CoRu3Ni4 in P4/mmm, on the lattice of CoPt3Ni4 by PBEsol -> lowest optical phonon frequency at Γ (imaginary shown as negative) 83.17 1/cm
SrZnO2 in R-3m, at 6 GPa by PBEsol -> lowest optical phonon frequency at Γ (imaginary shown as negative) 116.0 1/cm
rock-salt ZrN in Fm-3m, -1.6% biaxial strain in the (111) plane by HSE06 -> lowest optical phonon frequency at Γ (imaginary shown as negative) 520.4 1/cm
Fe2Pd in Fd-3m by PET-OMat-S (machine-learned potential) -> lowest optical phonon frequency at Γ (imaginary shown as negative) 103.2 1/cm
half-Heusler TiIrSb in F-43m by PET-OMAD-S (machine-learned potential) -> lowest optical phonon frequency at Γ (imaginary shown as negative) 181.1 1/cm
Co2NbSi2 in I4/mmm, on the lattice of Co2HfSi2 by PBEsol -> lowest optical phonon frequency at Γ (imaginary shown as negative) 121.8 1/cm
tetragonal PbTiO3 in P4mm, +4.5% shear strain between [110] and [001] by r²SCAN -> lowest optical phonon frequency at Γ (imaginary shown as negative) 100.1 1/cm
CaAg2Ge2 in I4/mmm, +2% uniaxial strain along [110] by HSE06 -> lowest optical phonon frequency at Γ (imaginary shown as negative) 58.29 1/cm
Co2B in C2/m by SevenNet-0 (machine-learned potential) -> lowest optical phonon frequency at Γ (imaginary shown as negative) 203.3 1/cm
CdPbF6 in R-3, -1.5% biaxial strain in the (0001) plane by LDA -> lowest optical phonon frequency at Γ (imaginary shown as negative) 42.66 1/cm
SiC in P3m1 by Vashishta (force field) -> lowest optical phonon frequency at Γ (imaginary shown as negative) 152.2 1/cm
SrNiF6 in R-3m, -1.5% biaxial strain in the (11-20) plane by PBEsol -> lowest optical phonon frequency at Γ (imaginary shown as negative) -45.77 1/cm, average ε∞ 3.388, directionally averaged long-wavelength refractive index 1.841
SrAuZn2Sn in I4mm by PET-MAD-S 1.6 (machine-learned potential) -> lowest optical phonon frequency at Γ (imaginary shown as negative) 48.57 1/cm
InPd2Cu in Fm-3m by MACE-MPA-0 (machine-learned potential) -> lowest optical phonon frequency at Γ (imaginary shown as negative) 113.8 1/cm
ordered Cs1.5Li1.5As in R-3m by MACE-MPA-0 (machine-learned potential) -> lowest optical phonon frequency at Γ (imaginary shown as negative) 29.73 1/cm
Zr2Zn in I4/mmm by HSE06 -> lowest optical phonon frequency at Γ (imaginary shown as negative) 159.5 1/cm
SnHf2SiO8 in P2/m by PBEsol -> lowest optical phonon frequency at Γ (imaginary shown as negative) -149.8 1/cm, average ε∞ 4.491, directionally averaged long-wavelength refractive index 2.119
TiRuNiZn in Pmmm by PET-OMat-S (machine-learned potential) -> lowest optical phonon frequency at Γ (imaginary shown as negative) 142.0 1/cm
AgCu5 in P4/mmm by MACE-MPA-0 (machine-learned potential) -> lowest optical phonon frequency at Γ (imaginary shown as negative) 74.96 1/cm
Mo2C in P-3m1 by HSE06 -> lowest optical phonon frequency at Γ (imaginary shown as negative) 203.3 1/cm
MgIn2Se4 in I-42m, -0.8% biaxial strain in the (110) plane by r²SCAN -> lowest optical phonon frequency at Γ (imaginary shown as negative) 65.48 1/cm
NbWRu6Si4 in I4/mmm by PET-OMat-S (machine-learned potential) -> lowest optical phonon frequency at Γ (imaginary shown as negative) 56.51 1/cm
laitakarite (Bi4Se3), -4.5% uniaxial strain along [1-100] by r2SCAN+D3(BJ) -> lowest optical phonon frequency at Γ (imaginary shown as negative) 21.66 1/cm
PtInF6 in C2/m by rVV10 -> lowest optical phonon frequency at Γ (imaginary shown as negative) 61.44 1/cm